DFT results

Within BLYP, TiCu4 (I4/m) (+4.5% biaxial strain in the (001) plane, other dimensions held) is found to have a calculated band gap of 0.00 eV.
Pb6SSe3Te2 (P3m1) was studied in r²SCAN, where its calculated band gap equals 0.81 eV.
CdCu2SiSe4 (I-42m) (lattice parameters set to Cu2CdGeSe4 values) was studied in r²SCAN, where its calculated band gap equals 0.63 eV.
Within r²SCAN, Ag3RhSc4 (P4/mmm) is found to have a calculated band gap of 0.00 eV.
Within PBE0, Cu2HgSnTe4 (I-42m) (+3% biaxial strain in the (100) plane) (remark: doubtful: the run may have ended in a false, metastable or unconverged electronic or spin state) is found to have a calculated band gap of 0.20 eV.
Within HSE06, InGa3N2As2 (P3m1) is found to have a calculated band gap of 0.00 eV.
silicon tetrabromide (SiBr4) (I-43m) (under 2 GPa pressure) was studied in revM06, where its calculated band gap equals 7.02 eV.
TaK2Br6 (Fm-3m) was studied in HSE06, where its calculated band gap equals 0.00 eV.
Within HSE06+D3, AgNCO (P2_1/m) (under 3 GPa pressure) is found to have a calculated band gap of 4.55 eV.
Within LDA, ZrV2C (Cmcm) (+2.4% biaxial strain in the (010) plane) is found to have a calculated band gap of 0.00 eV.
Within PBEsol, YScO4 (Cm) (-0.5% biaxial strain in the (001) plane) is found to have a calculated band gap of 3.53 eV.
ZnGaSnSb3 (Imm2) was studied in HISS (remark: doubtful), where its calculated band gap equals 0.57 eV.
Within HSE06, Pu2O2S (P-3m1) is found to have a calculated band gap of 0.25 eV.
RuVCoGa (F-43m) was studied in r²SCAN, where its calculated band gap equals 0.00 eV.
Within HSE06, Cd4AuAgZr2 (Amm2) (lattice parameters set to Zr2AgAuZn4 values) is found to have a calculated band gap of 0.00 eV.
Within PBEsol, Ge6Se5Te (C2/m) (ε_[010] = +0.5%, uniaxial) is found to have a calculated band gap of 0.00 eV.